Calculated properties

Q: What does rVV10 give for Pd2PtSn (space group P4/mmm, tetragonal) (-4.5% equibiaxial strain in (001), other strain components zero) (remark: doubtful: the average over energy may be far from the value at the Fermi level itself, and can even change the other way)?
A: The N(E) within ~0.2 eV of E_F is 0.294 states/eV per atom.

Q: What does LDA give for W2CuAl (space group Pmmm, orthorhombic) (lattice fixed to that of Ti2CuAl)?
A: The N(E) within ~0.2 eV of E_F is 0.616 states/eV per atom and the mean magnitude of the group velocity on the Fermi surface is 4.710 10⁵ m/s.